| compound | system | theory | remark | ¹¹⁵In quadrupolar coupling constant C_Q [MHz] |
|---|---|---|---|---|
| low-density amorphous structure of InGaZnO4 at 5.53 grams per cubic centimetre | In atom (bonded to 6 O at 2.09 to 2.47 Å), defect-free, melt-quenched sample 2 | r2SCAN with semicore states | such values missed their lab check, which had only other elements; a learned potential made the glass | 250 |